## Si, Nb interstitial (Nb_i), charge +2, spin 3/2, about Td symmetry, nucleus: Si with 4 Si at 2.36 Å, 9.73 Å from the atom with the most spin, mean of 12 alike
DD-PBE0 on HSE06 geometries results
remark: sensitive to the k-mesh
site spin magnetisation (Voronoi-cell integration): 0.004 electrons